DFT results

formula; space group; case; theory; remark; result
Li2InAlSeS3; P1; under biaxial strain of -1.6% in the (001) plane; DFT-PBEsol; without LO-TO splitting; maximum zone-center phonon frequency (no LO-TO splitting) 426 1/cm
Ag2Cu2Al5In3; Fmm2; -; rev-vdW-DF2; -; density of states within about 0.4 eV of the Fermi energy 0.310 states/eV per atom
CaSrNF; R3m; -; DFT-r2SCAN; -; effective mass of electrons 0.38 m_0
Cu6SnMoSe4S4; Imm2; -; DFT-HSE06; -; theoretical VBM–CBM gap 1.4 eV
CdHg2ZnS4; Cm; -0.5% uniaxial strain along [100]; evGW@r²SCAN; -; theoretical VBM–CBM gap 1.4 eV
RbBrF2; R-3m; under biaxial strain of -0.75% in the (0001) plane; vdW-DF3-opt1; without LO-TO splitting; maximum zone-center phonon frequency (no LO-TO splitting) 452 1/cm
SrNiSeO6; P312; at 6 GPa; DFT-PBEsol; doubtful; εs 11
PbGe2Cl6; C2/m; -; optB86b-vdW; doubtful: it includes the strain energy of another functional's geometry; ΔEf -1.0 eV atom⁻¹
VPdPt2; P4/mmm; -; DFT-PBEsol; -; theoretical VBM–CBM gap 0.0 eV
PtPdSi; F-43m; -; TM; -; ΔEf -0.7 eV atom⁻¹
Li2PbGeSe2S2; Fmm2; -; DFT-HSE06; -; volume per atom 22 Å³/atom
IrB2; P63/mmc; -; rev-vdW-DF2; -; density of states within about 0.2 eV of the Fermi energy 0.400 states/eV per atom
Sc3ZnAlIn; I4/mmm; -; DFT (LDA); doubtful: it includes the strain energy of another functional's geometry; enthalpy of mixing ΔH_mix from the P4/mmm end members Sc3ZnAl2 and Sc3ZnIn2 11.98 meV per atom
K2TeCl4I2; I4/m; -; r²SCAN-L; -; effective mass of electrons 0.75 m_0
RbNaCa2P2; P4mm; -; DFT-HSE06; -; theoretical minimum vertical band gap 1.855 eV
CuGaI4; I-4; pressure: 0.5 GPa; DFT-HSE06; -; theoretical minimum vertical band gap 3.127 eV